First-principles data

[r2SCAN] LaNaO6Ti2 in P4/mmm, with the lattice vectors of NaLaSn2O6: average nearest-neighbour interatomic distance = 2.173 Å, mean Ti-site bond distance (CN = 6) = 2.030 Å
[r2SCAN] Ni7Pd5Sc2Ti2 in I-42m, biaxially strained by +3% in the (001) plane, cell otherwise fixed: average nearest-neighbour interatomic distance = 2.662 Å, shortest center-to-vertex distance in the Ni coordination polyhedron = 2.630 Å, maximum first-shell bond length around nickel = 2.784 Å
[HSE06] cubic KNbO3, ε = +3% along [001], all other strain components zero: average nearest-neighbour interatomic distance = 2.167 Å, shortest center-to-vertex distance in the K coordination polyhedron = 2.814 Å, maximum first-shell bond length around potassium = 2.857 Å
[r2SCAN] BPt6Y2 in Fm-3m, with the lattice vectors of Sc2Pt6B: average nearest-neighbour interatomic distance = 2.282 Å, mean Y-site bond distance (CN = 12) = 2.893 Å
[r2SCAN] La2SSb2Sc4 in Cm, with the lattice vectors of La2Sc4As2S: average nearest-neighbour interatomic distance = 2.760 Å, mean Sb-site bond distance (CN = 8) = 3.024 Å
[HSE06] Ba3In2As2P2 in Cm, +1.5% biaxial strain in the (001) plane, other dimensions held: average nearest-neighbour interatomic distance = 2.791 Å, shortest center-to-vertex distance in the Ba coordination polyhedron = 3.116 Å, maximum first-shell bond length around barium = 3.822 Å
[PBEsol] CoFeTaTi in F-43m, biaxially strained by -3% in the (001) plane, cell otherwise fixed: average nearest-neighbour interatomic distance = 2.532 Å, shortest center-to-vertex distance in the Ti coordination polyhedron = 2.532 Å, maximum first-shell bond length around titanium = 2.532 Å
[r2SCAN+D3(BJ)] I3Ru in P63/mcm, [0001], [1-100] shear strain component = +4.5%: average nearest-neighbour interatomic distance = 2.683 Å, shortest center-to-vertex distance in the Ru coordination polyhedron = 2.682 Å, maximum first-shell bond length around ruthenium = 2.688 Å
[r2SCAN] Cu5Ta3 in P4/mmm, biaxially strained by +2.4% in the (001) plane, cell otherwise fixed: average nearest-neighbour interatomic distance = 2.655 Å, shortest center-to-vertex distance in the Ta coordination polyhedron = 2.774 Å, maximum first-shell bond length around tantalum = 2.834 Å
[PBEsol] PbMnWO6 in P312, spins up-up-down-down: average nearest-neighbour interatomic distance = 1.966 Å
[HSE06] BiO2 in C2/c, biaxially strained by +3% in the (100) plane, cell otherwise fixed: average nearest-neighbour interatomic distance = 2.111 Å, shortest center-to-vertex distance in the Bi coordination polyhedron = 2.094 Å, maximum first-shell bond length around bismuth = 2.360 Å
[r2SCAN] CuCrO4 in Cmcm, +1.6% uniaxial strain along [100], other dimensions held: average nearest-neighbour interatomic distance = 1.709 Å, shortest center-to-vertex distance in the O coordination polyhedron = 1.644 Å, maximum first-shell bond length around oxygen = 1.699 Å
[r2SCAN] B4W in Immm, [100], [010] shear strain component = +2.25%: average nearest-neighbour interatomic distance = 1.873 Å, shortest center-to-vertex distance in the B coordination polyhedron = 1.790 Å, maximum first-shell bond length around boron = 1.941 Å
[r2SCAN] CrInPt2 in P4/mmm, biaxially strained by +2.4% in the (001) plane, cell otherwise fixed: average nearest-neighbour interatomic distance = 2.849 Å, shortest center-to-vertex distance in the Cr coordination polyhedron = 2.849 Å, maximum first-shell bond length around chromium = 2.986 Å
[PBEsol] CsCl-type CoSi in Pm-3m, +1% uniaxial strain along [111], other dimensions held: average nearest-neighbour interatomic distance = 2.387 Å, shortest center-to-vertex distance in the Co coordination polyhedron = 2.387 Å, maximum first-shell bond length around cobalt = 2.408 Å
[r2SCAN] BiNaO6Ti2 in R3, biaxially strained by +2.4% in the (0001) plane, cell otherwise fixed: average nearest-neighbour interatomic distance = 1.984 Å, shortest center-to-vertex distance in the Bi coordination polyhedron = 2.280 Å, maximum first-shell bond length around bismuth = 2.534 Å
[r2SCAN] AlGa3NSb3 in R3m, with the lattice vectors of Ga3AlNAs3: average nearest-neighbour interatomic distance = 2.262 Å, mean Sb-site bond distance (CN = 4) = 2.439 Å
[r2SCAN] LaZn4 in Cmcm, +5.4% shear strain between [001] and [100]: average nearest-neighbour interatomic distance = 2.645 Å, shortest center-to-vertex distance in the Zn coordination polyhedron = 2.478 Å, maximum first-shell bond length around zinc = 3.019 Å
[HSE06] KBe2F5 in C2, +1% uniaxial strain along [001], other dimensions held: average nearest-neighbour interatomic distance = 1.676 Å, shortest center-to-vertex distance in the F coordination polyhedron = 1.492 Å, maximum first-shell bond length around fluorine = 1.573 Å
[PBEsol] InMn2Pt in F-43m, with the lattice vectors of Mn2CoIn: average nearest-neighbour interatomic distance = 2.580 Å, mean Pt-site bond distance (CN = 8) = 2.580 Å
[HSE06] BrCl5Cs2Ni in I4mm, biaxially strained by +2.4% in the (001) plane, cell otherwise fixed: average nearest-neighbour interatomic distance = 2.581 Å, shortest center-to-vertex distance in the Br coordination polyhedron = 2.380 Å, maximum first-shell bond length around bromine = 2.380 Å
[r2SCAN] InAlPAs in Pmn21, on the lattice of InGaPAs: average nearest-neighbour interatomic distance = 2.430 Å, mean Al-site bond distance (CN = 4) = 2.441 Å
[r2SCAN] Se3Zr, two-dimensional structure, strained +2.4% along both in-plane axes: average nearest-neighbour interatomic distance = 2.546 Å, vertical distance between the top and bottom atoms = 6.110 Å, shortest center-to-vertex distance in the Zr coordination polyhedron = 2.749 Å, maximum first-shell bond length around zirconium = 2.961 Å
[rev-vdW-DF2] MnS2 in P63mc, magnetic ordering: 90° spiral: average nearest-neighbour interatomic distance = 2.322 Å